According to r2SCAN+rVV10, Si₂CN₄ [P6₃/m] has a rigidity modulus of 65 GPa and an elastic modulus (E) of 173 GPa.